Relaxed structures from a DFT study of Ga on As's site near the interface of Al2O3 on cation-terminated In0.5Ga0.5As(001)

They can include metastable forms and reference structures, such as a clean host or a free molecule. Learned potentials proposed many of the starting structures, and made any amorphous part.

A periodic cell (Al58As47Ga29H2In28O98, charge -2), relaxed in HSE06:
262
Lattice="11.849 0 0 0 11.7451 0 0.4268 0.5867 31.418" pbc="T T T"
In 6.511 5.648 0.035
In 0.504 0.101 0.099
Ga 9.082 3.133 0.071
O 7.869 10.585 0.127
Ga 2.68 3.304 0.247
In 11.411 6.614 0.276
In 6.14 0.053 0.467
Ga 8.965 9.269 0.85
Ga 2.931 9.164 0.851
As 4.404 4.728 1.518
As 7.658 1.808 1.646
As 10.265 4.697 1.644
As 1.699 1.673 1.84
As 1.552 7.465 1.807
As 7.536 7.461 1.761
As 10.563 10.762 1.877
As 4.445 10.616 2.015
In 0.057 3.22 3.134
In 5.948 3.261 3.087
Ga 9.038 0.363 3.219
Ga 3.11 6.079 3.182
Ga 8.906 6.064 3.249
In 6.015 8.957 3.312
In 0.103 9.103 3.32
Ga 3.027 0.337 3.408
As 1.7 4.64 4.624
As 7.658 10.541 4.618
As 4.492 1.789 4.712
As 10.329 1.826 4.709
As 7.539 4.621 4.689
As 4.343 7.576 4.724
As 10.33 7.556 4.668
As 1.7 10.533 4.79
In 6.059 0.235 6.148
In 0.119 6.121 6.144
Ga 8.988 9.067 6.128
In 11.904 0.294 6.172
Ga 3.06 3.217 6.15
Ga 8.944 3.218 6.194
In 5.988 6.124 6.174
Ga 3.038 9.061 6.245
As 7.611 1.718 7.645
As 1.685 1.757 7.591
As 4.409 4.655 7.634
As 10.349 4.669 7.618
As 7.601 7.621 7.579
As 4.446 10.54 7.628
As 10.334 10.526 7.611
As 1.667 7.585 7.665
Ga 8.984 0.243 9.112
Ga 3.041 0.28 9.062
In 6.01 3.195 9.122
In 11.943 3.194 9.114
Ga 3.055 6.107 9.126
Ga 8.978 6.163 9.065
In 6.022 9.054 9.11
In 11.902 9.063 9.137
As 7.627 4.691 10.541
As 4.441 7.577 10.548
As 1.681 10.572 10.509
As 4.416 1.711 10.552
As 10.359 1.702 10.574
As 1.644 4.687 10.568
As 10.328 7.55 10.576
As 7.607 10.531 10.567
Ga 3.036 3.211 11.981
Ga 8.999 3.222 12.016
Ga 2.942 8.995 11.978
Ga 8.964 9.031 12.026
In 6.049 0.29 12.054
In 6.03 6.125 12.07
In 11.938 11.956 12.08
In 12.006 6.226 12.171
As 4.399 10.492 13.327
As 1.663 1.787 13.477
As 7.637 1.798 13.479
As 4.442 4.597 13.481
As 10.367 4.636 13.512
As 10.299 10.473 13.518
As 7.639 7.573 13.575
Ga 1.719 7.679 13.576
Ga 3.027 6.128 14.848
Ga 3.068 11.963 14.759
Ga 8.984 0.28 14.883
In 5.945 9.109 14.895
In 5.984 3.161 14.994
In 11.835 8.898 14.987
In 11.928 3.206 15.073
Ga 9.022 6.037 15.054
As 1.551 10.686 16.213
As 4.505 1.453 16.332
As 7.456 10.726 16.303
As 1.821 4.65 16.448
As 4.492 7.517 16.394
As 10.373 1.575 16.488
As 7.628 4.531 16.528
As 10.361 7.431 16.681
Ga 2.869 9.031 17.385
Ga 8.756 9.085 17.514
Ga 3.083 2.892 17.637
In 6.417 6.454 17.79
In 0.456 0.5 18.004
Ga 8.87 2.817 17.976
In 6.094 0.381 18.244
In 0.498 6.138 18.173
O 1.532 7.949 18.172
O 7.388 8.149 18.432
O 1.641 2.126 18.622
O 7.842 1.494 18.929
O 4.354 3.323 18.965
H 9.633 3.684 19.024
O 2.81 9.988 19.094
O 8.759 10.157 19.141
O 3.416 6.015 19.532
O 4.358 0.694 19.613
Al 1.356 8.926 19.599
O 5.73 10.24 19.691
O 0.732 4.657 19.75
Al 4.619 4.832 19.792
O 6.109 5.82 19.804
Al 7.226 9.303 19.763
O 11.526 9.36 19.86
O 11.658 11.784 19.935
Al 1.179 2.993 20.071
Al 10.212 10.648 20.117
Al 4.041 10.777 20.123
O 11.846 7.018 20.517
Al 4.401 2.247 20.568
Al 8.043 1.488 20.738
O 11.508 2.52 20.845
O 6.305 2.212 20.912
Al 3.139 6.817 20.999
O 2.314 8.326 20.969
O 9.606 0.513 21.118
O 2.625 2.956 21.099
Al 0.494 5.55 21.228
O 7.225 8.223 21.215
O 4.794 4.032 21.389
Al 6.235 6.717 21.353
Al 11.042 8.372 21.357
O 9.627 9.578 21.44
O 8.601 3.111 21.502
Al 11.463 0.841 21.589
O 3.213 10.645 21.803
Al 10.33 3.3 21.945
Al 6.741 3.702 21.903
O 7.386 11.947 21.929
O 2.159 5.673 21.999
O 4.592 6.941 21.995
O 4.339 1.225 22.182
O 10.995 4.931 22.219
O 1.273 0.944 22.389
Al 3.108 4.098 22.433
O 6.974 5.452 22.362
O 9.921 7.417 22.485
Al 8.522 8.573 22.499
O 0.378 9.075 22.541
Al 2.193 9.27 22.468
Al 6.024 1.116 22.593
Al 9.026 11.499 22.789
Al 2.904 12.138 22.809
O 10.909 11.468 23.021
O 11.036 2.381 23.289
O 6.567 2.714 23.356
Al 10.324 6.042 23.474
O 1.645 3.761 23.617
O 2.917 8.12 23.637
O 4.187 4.777 23.699
O 8.578 9.98 23.674
Al 1.05 2.085 23.779
Al 3.838 6.58 23.787
O 7.631 7.702 23.848
Al 11.847 10.252 23.816
O 8.889 1.16 23.955
Al 7.34 5.995 24.035
O 1.824 10.346 24.081
O 9.001 5.194 24.251
O 6.211 0.48 24.376
O 2.827 1.299 24.359
O 11.782 6.373 24.444
Al 7.385 1.783 24.577
Al 1.215 5.121 24.722
O 5.286 6.826 24.754
Al 10.34 1.705 24.912
Al 2.426 8.991 25.093
Al 8.202 8.959 25.096
O 12.12 1.471 25.236
Al 5.067 4.709 25.243
O 6.832 4.819 25.247
O 11.057 9.579 25.237
O 2.654 5.956 25.254
O 6.378 9.57 25.405
O 9.504 7.593 25.563
Al 8.563 4.16 25.725
Al 11.427 7.785 25.701
O 10.262 3.377 25.819
Al 3.728 1.498 25.874
Al 5.419 8.181 25.896
Al 6.119 11.258 25.858
O 7.868 2.533 26.035
O 4.644 3.072 25.965
O 1.271 8.327 26.214
O 3.75 8.781 26.218
O 9.783 0.524 26.299
O 1.057 4.326 26.311
O 4.62 11.852 26.543
O 8.621 9.726 26.685
Al 10.316 10.527 26.689
Al 0.779 1.066 26.832
O 4.546 5.392 26.91
Al 2.64 5.128 27.01
O 2.429 1.509 27.118
Al 11.456 3.677 27.103
O 11.161 6.584 27.055
Al 9.399 6.677 27.058
O 6.588 7.499 27.089
O 12.133 11.196 27.061
O 6.987 12.074 27.22
O 8.723 5.081 27.259
Al 8.488 1.325 27.381
Al 2.629 8.111 27.591
Al 4.866 3.697 27.73
O 11.589 2.076 27.878
O 1.944 6.472 27.982
Al 7.654 8.87 28.024
Al 5.61 6.363 28.131
O 3.117 3.833 28.203
O 10.853 9.473 28.201
Al 12.134 6.221 28.447
O 4.187 7.585 28.408
O 6.086 9.726 28.444
Al 5.448 12.151 28.353
O 4.933 2.129 28.469
O 8.71 2.712 28.519
O 6.257 4.656 28.483
O 8.883 7.495 28.465
Al 0.407 10.414 28.601
Al 7.992 4.265 28.723
O 11.778 4.509 28.692
O 2 9.544 28.679
Al 3.105 1.978 28.755
O 9.276 12.114 28.858
O 3.746 11.925 29.137
Al 10.672 1.361 29.252
Al 10.013 8.501 29.449
Al 5.22 8.584 29.425
O 8.476 9.551 29.486
O 11.467 7.21 29.674
O 11.818 11.747 29.731
O 6.194 7.132 29.756
Al 3.061 10.497 29.755
Al 8.095 11.198 29.784
O 6.537 12.056 29.836
O 1.733 2.128 29.906
Al 0.659 3.536 30.023
O 8.315 4.778 30.439
O 10.905 2.675 30.547
O 4.205 9.398 30.575
H 4.132 3.225 30.682
O 1.513 4.639 31.068
O 10.44 8.8 31.176
O 2.178 10.791 31.24

A periodic cell (Al116As95Ga57H4In56O196), relaxed in HSE06:
524
Lattice="11.849 11.7451 0 -11.849 11.7451 0 0.4268 0.5867 31.418" pbc="T T T"
In -5.329 5.644 0.021
In -5.333 17.397 0.029
Ga -2.755 3.143 0.083
O -3.988 10.584 0.125
O 7.869 10.589 0.126
In -11.348 11.861 0.065
In 0.511 11.853 0.086
Ga -2.764 14.882 0.075
Ga 2.67 3.329 0.234
Ga 2.682 15.065 0.242
In -0.422 6.621 0.269
In -0.427 18.375 0.278
In -5.706 11.809 0.455
In 6.149 11.809 0.461
Ga -8.915 9.185 0.837
Ga -2.88 9.275 0.836
Ga 8.974 9.281 0.841
Ga 2.939 9.174 0.854
As 4.397 4.762 1.524
As 4.405 16.508 1.524
As -1.583 4.727 1.656
As -4.2 13.561 1.657
As 7.66 13.562 1.66
As -1.587 16.468 1.651
As -4.31 7.467 1.757
As 1.556 7.481 1.827
As -10.152 13.429 1.825
As 1.705 13.424 1.835
As -4.305 19.216 1.758
As 1.557 19.244 1.825
As -1.298 10.782 1.873
As 10.559 10.791 1.87
As -7.414 10.65 2.013
As 4.446 10.641 2.019
In 0.067 3.242 3.111
In -5.911 15.032 3.079
In 0.061 14.983 3.106
In 5.952 15.034 3.076
Ga 3.118 6.103 3.2
Ga -2.818 12.124 3.222
Ga 9.046 12.128 3.228
Ga 3.116 17.859 3.187
Ga -2.941 6.09 3.256
In -5.836 8.983 3.276
In 6.024 8.979 3.287
In 0.097 9.133 3.307
Ga -2.943 17.833 3.254
In 0.107 20.9 3.313
Ga -8.827 12.122 3.407
Ga 3.03 12.109 3.409
As 1.698 4.654 4.639
As -4.209 10.558 4.625
As 7.663 10.555 4.624
As 1.702 16.401 4.617
As -1.514 1.872 4.715
As -4.305 4.645 4.703
As -7.504 7.631 4.73
As -1.532 7.603 4.681
As 4.358 7.618 4.737
As -7.379 13.583 4.732
As -1.526 13.609 4.703
As 4.49 13.574 4.715
As -4.32 16.391 4.7
As -1.513 19.344 4.664
As -10.16 10.594 4.815
As 1.698 10.559 4.794
In 0.119 6.16 6.118
Ga -2.88 9.102 6.138
Ga 9.004 9.099 6.126
In -5.804 12.018 6.128
In 6.071 12.022 6.118
In 0.053 12.083 6.145
Ga 3.058 14.999 6.148
In 0.12 17.891 6.108
In 0.066 0.383 6.196
Ga -2.894 3.253 6.206
Ga 3.05 3.259 6.189
In -5.864 6.163 6.151
In 5.989 6.16 6.18
Ga -8.814 9.116 6.241
Ga 3.054 9.107 6.239
Ga -2.912 14.993 6.189
As -1.493 4.735 7.638
As 7.637 7.639 7.591
As -4.279 7.659 7.607
As -7.431 10.611 7.644
As -1.531 10.586 7.605
As 4.464 10.594 7.624
As 10.344 10.585 7.613
As -4.256 13.496 7.644
As 1.686 13.533 7.597
As 7.617 13.493 7.649
As 4.407 16.45 7.637
As -1.496 16.453 7.611
As 1.664 19.359 7.647
As 1.664 1.85 7.701
As 4.387 4.72 7.675
As 1.67 7.623 7.653
Ga 3.064 12.075 9.05
Ga -2.901 6.189 9.062
Ga 3.057 6.21 9.15
In -5.874 9.108 9.102
In 0.07 9.132 9.072
In 6.081 9.126 9.062
Ga -2.884 12.033 9.103
Ga 9.008 12.045 9.109
Ga -8.811 12.079 9.116
In -5.843 14.986 9.107
In 0.078 14.966 9.088
In 6.01 14.978 9.093
Ga -2.854 17.922 9.078
Ga 3.04 17.898 9.104
In 0.065 20.851 9.089
In 0.098 3.36 9.216
As 4.523 7.637 10.518
As -1.584 7.697 10.528
As 1.691 10.61 10.484
As -4.238 4.721 10.552
As -10.194 10.582 10.551
As -4.297 10.593 10.558
As 7.652 10.57 10.571
As -1.494 13.48 10.571
As 4.424 13.51 10.557
As 10.368 13.524 10.594
As -7.473 13.572 10.588
As 1.66 16.448 10.561
As -4.218 16.457 10.553
As 4.412 19.346 10.574
As -1.497 19.364 10.576
As 1.641 4.926 10.765
Ga 3.052 9.088 11.861
Ga -2.876 3.254 12.02
Ga -2.966 9.105 12.013
Ga 8.974 9.062 12.043
In 0.101 11.995 12.041
In -5.842 12.106 12.026
In 6.076 12.077 12.01
Ga -2.849 14.987 12.011
Ga 3.028 14.973 11.996
Ga 2.998 20.813 11.977
Ga 3.031 3.316 12.071
In -5.819 6.161 12.072
In 6.059 6.166 12.073
In 11.942 12.035 12.08
In 0.095 17.907 12.073
In -0.141 6.385 12.241
As 4.443 10.52 13.312
As -7.462 10.54 13.361
As 1.656 1.845 13.504
As 4.482 4.669 13.541
Ga 1.998 7.657 13.512
As -1.55 10.495 13.46
As 10.326 10.519 13.503
As 1.661 13.539 13.477
As -4.201 13.551 13.485
As 7.627 13.571 13.502
As -1.473 16.402 13.538
As 4.406 16.406 13.482
As 1.664 19.4 13.549
As -1.534 4.652 13.597
As -4.213 7.591 13.579
As -4.179 19.339 13.584
Ga 3.063 11.947 14.726
Ga -8.777 12.036 14.779
In -0.206 8.751 14.88
In 5.984 9.136 14.886
In -5.874 9.155 14.875
Ga -2.854 12.024 14.889
Ga 8.991 12.053 14.91
Ga 3.048 17.868 14.939
Ga 3.12 6.121 15.027
In -5.826 14.931 15.021
In 5.918 14.907 14.997
In 0.099 3.248 15.118
Ga -2.908 6.029 15.117
In 0.101 14.965 15.072
Ga -2.805 17.819 15.074
In -0.034 20.762 15.052
As 1.549 10.512 16.052
As -10.261 10.724 16.228
As -4.4 10.762 16.303
As 7.455 10.761 16.309
As -7.315 13.224 16.344
As 4.477 13.163 16.33
As 4.577 7.556 16.444
As 4.491 19.331 16.364
As 1.806 4.674 16.526
As -1.454 13.329 16.461
As 10.368 13.371 16.501
As -4.156 16.275 16.543
As 7.557 16.254 16.549
As 1.77 16.436 16.489
As -1.51 7.373 16.715
As -1.439 19.203 16.675
Ga 2.9 9.012 17.393
Ga 2.893 20.811 17.407
Ga -3.11 9.093 17.486
Ga 8.775 9.12 17.508
Ga 3.072 14.624 17.631
Ga -8.761 14.629 17.668
In -5.475 6.449 17.799
In -5.367 18.173 17.83
In 0.434 12.175 17.945
In 0.402 0.512 18.028
Ga -2.942 14.541 18.011
Ga 8.847 14.574 18.017
O 1.54 7.97 18.166
O 1.539 19.744 18.157
In 0.529 6.154 18.315
In -5.75 12.135 18.289
In 6.099 12.121 18.28
In 0.503 17.933 18.293
O 7.437 8.147 18.42
O -4.49 8.153 18.386
O 1.641 2.099 18.623
O 1.619 13.817 18.567
O -3.983 13.228 18.927
O 7.848 13.233 18.937
O 4.339 15.062 18.942
H -2.245 3.735 19.03
O -7.488 15.065 18.969
H -2.158 15.409 19.035
O -9.01 10.015 19.092
O 2.813 10.031 19.05
O -3.087 10.138 19.108
O 8.768 10.175 19.127
O 3.399 6.003 19.527
O 3.388 17.756 19.509
Al 1.378 8.972 19.583
O -7.485 12.443 19.606
O 4.37 12.435 19.598
Al 1.382 20.726 19.592
O 5.745 10.235 19.665
O -6.096 10.256 19.676
O 0.738 16.344 19.74
O 0.754 4.611 19.79
Al 4.61 4.827 19.807
Al -4.615 9.286 19.755
O -0.314 9.329 19.842
Al 7.249 9.294 19.768
Al 4.587 16.566 19.79
O -5.748 17.561 19.807
O 6.074 17.564 19.788
O -0.311 21.081 19.849
O -0.189 11.755 19.881
O 11.661 11.763 19.947
Al 1.187 2.946 20.1
Al -1.639 10.619 20.106
Al 10.215 10.632 20.138
Al -7.784 10.787 20.147
Al 4.055 10.776 20.123
Al 1.173 14.675 20.051
O -0.021 6.951 20.473
O -0.03 18.689 20.454
Al -7.434 13.985 20.591
Al 4.401 13.98 20.578
Al -3.798 13.214 20.747
O -0.356 2.493 20.829
Al 8.037 13.215 20.757
O -0.347 14.224 20.829
O 2.316 8.322 20.935
O -5.536 13.943 20.902
O 6.302 13.95 20.908
O 2.298 20.057 20.948
Al 3.133 6.806 21.001
Al 3.122 18.546 20.993
O 2.64 2.926 21.111
O -2.236 12.217 21.094
O 9.597 12.227 21.125
O 2.621 14.665 21.074
O -4.629 8.198 21.189
O 7.223 8.205 21.204
Al 0.49 17.237 21.223
Al 0.491 5.509 21.264
Al -0.807 8.331 21.334
Al -0.804 20.071 21.332
Al -5.626 6.701 21.352
Al 6.235 6.705 21.369
O -2.229 9.521 21.393
O -7.052 15.759 21.392
O 4.771 15.758 21.375
O -2.226 21.258 21.402
O -3.238 14.828 21.497
O 8.598 14.835 21.505
Al -0.381 12.552 21.578
Al 11.45 12.581 21.633
O -8.631 10.618 21.796
O 3.215 10.622 21.777
Al -1.523 3.278 21.947
O -4.455 11.93 21.924
O 7.374 11.929 21.932
Al -1.513 15.011 21.949
Al -5.1 15.424 21.909
Al 6.743 15.427 21.915
O 2.158 5.664 22.004
O 4.587 6.922 21.987
O 2.147 17.389 21.975
O 4.577 18.664 21.978
O -0.861 4.903 22.242
O -7.497 12.925 22.178
O 4.335 12.937 22.174
O -0.851 16.641 22.218
Al 3.106 4.081 22.448
O -10.57 12.666 22.388
O 1.276 12.662 22.373
Al 3.097 15.817 22.426
O -4.871 17.174 22.357
O 6.955 17.178 22.355
O -1.92 7.384 22.463
Al -3.321 8.543 22.483
O 0.379 9.036 22.516
Al 2.194 9.248 22.455
O -1.915 19.119 22.467
Al -3.315 20.284 22.493
O 0.373 20.777 22.523
Al 2.189 20.989 22.464
Al -5.816 12.828 22.614
Al 6.014 12.835 22.616
Al -2.818 11.484 22.792
Al 9.012 11.49 22.811
Al -8.943 12.107 22.817
Al 2.899 12.102 22.812
O -0.935 11.425 22.982
O 10.899 11.424 23.016
O -0.811 2.313 23.256
O -0.805 14.088 23.282
O -5.273 14.43 23.355
O 6.557 14.436 23.362
Al -1.544 6.03 23.493
Al -1.519 17.757 23.479
O 1.634 3.746 23.609
O 2.918 8.101 23.621
O -3.255 9.955 23.649
O 1.645 15.481 23.606
O 2.917 19.836 23.623
O 4.189 4.758 23.702
O 8.586 9.951 23.657
O 4.187 16.497 23.689
Al 1.069 2.059 23.787
Al 3.831 6.56 23.798
O -4.213 7.688 23.827
Al -0.003 10.218 23.797
Al 1.053 13.8 23.776
Al 3.845 18.301 23.794
O -4.212 19.422 23.834
Al -0.009 21.955 23.807
Al -4.556 5.991 24.043
O 1.829 10.328 24.047
O -2.949 12.887 23.951
O 8.878 12.898 23.96
Al -4.501 17.715 24.033
O 1.823 22.064 24.057
O -2.877 5.184 24.246
O -2.846 16.909 24.243
O -0.07 6.36 24.439
O -5.622 12.2 24.38
O 6.207 12.205 24.384
O -9.019 13.033 24.356
O 2.824 13.016 24.355
O -0.06 18.092 24.442
Al -4.454 13.507 24.585
Al 7.372 13.515 24.598
Al 1.209 5.108 24.723
O 5.289 6.807 24.75
Al 1.224 16.843 24.724
O 5.317 18.56 24.724
Al -1.505 13.441 24.924
Al 10.34 13.433 24.914
Al -3.639 8.945 25.083
Al 8.206 8.937 25.092
Al 2.432 8.977 25.081
Al 2.432 20.712 25.083
O 0.27 1.464 25.236
O 2.652 5.944 25.245
O -0.789 9.567 25.226
O 0.272 13.195 25.235
Al -6.777 16.443 25.248
Al 5.059 16.396 25.238
O -5.012 16.544 25.247
O 6.819 16.53 25.243
O 2.666 17.681 25.246
O -0.791 21.298 25.235
O 6.385 9.549 25.395
O -5.46 9.555 25.395
O -2.341 7.574 25.545
O -2.345 19.312 25.554
Al -3.291 4.149 25.716
Al -0.417 7.776 25.697
Al -3.279 15.89 25.729
Al -0.417 19.509 25.7
O -1.586 3.368 25.791
O -1.577 15.113 25.816
Al -6.419 8.165 25.885
Al 5.422 8.164 25.891
Al -5.726 11.237 25.868
Al 6.115 11.23 25.866
Al -8.121 13.235 25.879
Al 3.72 13.21 25.878
O -3.97 14.263 26.039
O -7.204 14.808 25.968
O 4.642 14.778 25.966
O 7.867 14.267 26.054
O 1.275 8.321 26.202
O 3.754 8.767 26.206
O 1.277 20.053 26.203
O 3.758 20.504 26.201
O 1.055 4.317 26.308
O -2.066 12.259 26.3
O 9.783 12.253 26.291
O 1.069 16.054 26.312
O -7.226 11.844 26.541
O 4.613 11.821 26.547
O -3.221 9.71 26.675
O 8.624 9.707 26.681
Al -1.529 10.516 26.686
Al 10.319 10.511 26.69
Al 0.771 1.06 26.838
Al 0.773 12.8 26.837
O 4.546 5.386 26.91
O 4.555 17.111 26.899
Al 2.639 5.12 27.01
Al -2.449 6.666 27.049
Al 2.647 16.858 27.016
Al -0.403 3.674 27.093
O -0.686 6.582 27.051
O -5.252 7.477 27.076
O 6.589 7.49 27.091
O 0.281 11.183 27.061
O -9.424 13.247 27.117
O 2.425 13.238 27.122
Al -0.387 15.416 27.106
O -0.684 18.319 27.058
Al -2.447 18.409 27.059
O 0.28 22.932 27.056
O -4.861 12.063 27.224
O 6.982 12.062 27.216
O -3.114 5.063 27.252
O -3.121 16.812 27.26
Al 8.49 13.045 27.379
Al -3.359 13.056 27.388
Al 2.63 8.108 27.586
Al 2.631 19.846 27.584
Al -6.983 15.438 27.734
Al 4.875 15.419 27.732
O -0.266 2.079 27.874
O -0.26 13.816 27.883
O 1.944 6.469 27.975
Al -4.189 8.855 28.018
Al 7.656 8.855 28.025
O 1.948 18.207 27.979
Al 5.608 6.358 28.134
Al 5.621 18.087 28.12
O 3.115 3.828 28.203
O -0.997 9.465 28.201
O 3.127 15.564 28.207
O -0.997 21.214 28.207
Al 0.286 6.22 28.443
O 4.188 7.587 28.407
O -5.757 9.707 28.435
O 6.089 9.727 28.444
Al 5.442 12.128 28.355
Al -6.406 12.151 28.35
O 4.192 19.316 28.395
O -2.962 7.483 28.458
O -6.918 13.872 28.474
O 4.935 13.854 28.473
O -3.128 14.448 28.528
O 8.783 14.439 28.525
O -5.59 16.396 28.486
O 6.277 16.375 28.473
Al 0.29 17.962 28.452
O -2.961 19.228 28.465
Al 0.403 10.409 28.605
Al 0.399 22.167 28.606
O -0.076 4.509 28.684
O 1.995 9.535 28.681
Al -8.747 13.72 28.749
Al -3.855 16.001 28.726
Al 8.017 15.987 28.719
O -0.064 16.25 28.694
O 1.995 21.285 28.671
O 9.26 12.088 28.847
Al 3.106 13.71 28.754
O -2.578 12.102 28.861
O -8.108 11.923 29.132
O 3.739 11.914 29.141
Al 10.619 13.141 29.237
Al -1.191 13.11 29.254
Al -1.835 8.491 29.446
Al -6.629 8.571 29.416
Al 5.22 8.585 29.425
O -3.375 9.535 29.489
O 8.468 9.529 29.499
Al -1.834 20.238 29.451
O -5.655 7.116 29.748
O -0.38 7.205 29.675
Al -8.79 10.49 29.741
O -0.035 11.75 29.731
O -0.379 18.949 29.681
O -0.054 23.517 29.718
O 6.193 7.132 29.758
Al 3.054 10.486 29.758
Al -3.762 11.183 29.777
Al 8.085 11.178 29.78
O -5.32 12.045 29.834
O 6.532 12.048 29.839
O 1.741 2.143 29.915
O 1.743 13.878 29.92
Al 0.654 3.545 30.016
Al 0.661 15.283 30.027
O -3.529 4.764 30.44
O -3.536 16.519 30.446
O -0.946 2.688 30.558
O -7.644 9.393 30.568
O 4.206 9.395 30.582
O -0.944 14.423 30.558
H -7.701 15.023 30.685
H 4.158 15.006 30.695
O 1.496 4.656 31.068
O 1.507 16.389 31.079
O -1.4 8.802 31.176
O -9.678 10.795 31.225
O 2.173 10.786 31.247
O -1.396 20.555 31.178
